monoclinic PbZnS2 [Cm, #8], (010) surface, thickness t = 7.5 Å
functional: DFT (PBEsol)
remark: doubtful: the cells may differ in a second way, such as a distortion that only some of them made, so their differences needn't come from the stated change
surface energy γ: -0.01 J m-2

orthorhombic ordered Ga0.8Al0.2Sb [Imm2, #44], (100) surface, thickness t = 6.6 Å
functional: DFT (LDA)
VBM depth below vacuum: 4.83 eV

Co2FeSi [Fm-3m], Mn substituting for Fe, 1 in 8
functional: r2SCAN+rVV10
total spin moment ms of the cell: 46.91 μB
largest local spin magnetic moment μ_spin: 3.403 μB

trigonal Ga3PAs2 [P3m1, #156], V_{As}^{×} (site 2 of 2), in-plane biaxial strain of +0.5%, (0001) orientation (pseudocubic {111}), 24-atom simulation cell, elemental phases as reference
functional: DFT (PBEsol)
remark: doubtful: it includes the strain energy of another functional's geometry
formation energy: 3.16 eV

rhombohedral Sc2ZnGeO6 [R3, #146]
functional: DFT (r2SCAN)
bulk modulus: 154 GPa

monoclinic ordered PdGe0.5Si0.5 [P21/m, #11]
functional: DFT (r2SCAN)
DOS near EF (about ±0.2 eV): 0.270 states/eV per atom

CoGe, (100) thin film, ~11 Å thick, outermost Co replaced by Pt
functional: DFT (r2SCAN)
electron work function: 5.11 eV

tetragonal ordered Ge0.5Si0.5O2 [P-421m, #113], (100) surface, thickness t = 8.6 Å
functional: PBE+D3
EA: 5.33 eV

monoclinic Ge2Si3C3Sn2 [Cm, #8], V_{Si}^{×} (site 3 of 3), 30 atoms per supercell, pure elements as reference
functional: DFT (PBEsol)
remark: doubtful
formation energy: 0.29 eV

hexagonal MgSnN2 [P-6m2, #187], (11-20) surface, thickness t = 5.6 Å
functional: DFT (PBE)
remark: doubtful
DOS near EF (about ±0.2 eV): 0.118 states/eV per atom

Janus PtSSe [P3m1], sheet, 4 layers
functional: DFT (PBE)
remark: doubtful
electron work function: 5.62 eV

SnSi5Ge6 [Pmm2]
functional: DFT (r2SCAN)
calculated widest band gap in the vicinity of the Fermi level: 0.465 eV
calculated HOMO-LUMO gap: 0.465 eV

HfZr3O8 [P1]
functional: DFT (PBE)
hole conductivity effective mass (directional harmonic mean): 1.892 m_0
energy relative to the composition-weighted average of HfO2 and ZrO2 in their Pca21 forms: 0.368 meV/atom

tetragonal Nb4CrN5 [I4/mmm, #139], (001) surface, thickness t = 11.0 Å
functional: DFT (r2SCAN)
remark: not the ground state
electron work function: 3.13 eV

monoclinic ordered Ge0.5Sn2Si0.5N4 [Pm, #6]
functional: DFT (PBE)
calculated band gap: 0.66 eV

orthorhombic ScVSi2 [Pmc21, #26]
functional: DFT (PBEsol)
atomic volume: 14.9 Å³/atom